Calculations on BiGaO2S in P4mm with MGGAC yield a mean electron effective mass of 0.32 m_e.

Calculations on NiCuAs in P4/nmm with SevenNet-l3i5 (machine-learned potential) (remark: doubtful: it relaxed to a cell whose proportions differ from the given one's by over 8%) yield an elastic constant C44 of 17.12 GPa, a Poisson's ratio (Hill average) of 0.417, a longitudinal speed of sound in a polycrystal of 4.528 km/s, a transverse speed of sound in a polycrystal of 1.707 km/s and an elastic Debye temperature of 241.7 K.

With r2SCAN meta-GGA, we obtain for TaTiCN in Imm2 a density of states within about 0.2 eV of the Fermi level of 0.499 states/eV per atom, a mean Fermi velocity of 2.272 10⁵ m/s, a Drude plasma energy (mean over directions) of 2.600 eV and a resistivity times mean free path, ρλ (mean over directions) of 20.58 10⁻¹⁶ Ω m².

With WC, we obtain for Ag2HgSiS4 in I-42m a calculated band gap of 0.39 eV.

Calculations on Pb4SiGe3 in P3m1 (-2.25% biaxial strain in the (10-10) plane, other dimensions held) with r2SCAN meta-GGA yield a density of states within about 0.2 eV of the Fermi level of 0.114 states/eV per atom, an energy relative to the unstrained cell of 10.83 meV/atom and a mean in-plane stress, positive in tension of -2.623 GPa.

With r2SCAN meta-GGA, we obtain for Cd2Sn2P3Sb in C2 a calculated band gap of 0.43 eV.

With MACE-MPA-0+D3(BJ) (machine-learned potential), we obtain for MgZn2O3 in Cc a volume of 12.0 Å³/atom.

With HSE03+SOC, we obtain for Au2TeS in Cmc21 (remark: doubtful: it relaxed to a cell whose proportions differ from the given one's by over 8%) a density of states within about 0.4 eV of the Fermi level of 0.135 states/eV per atom.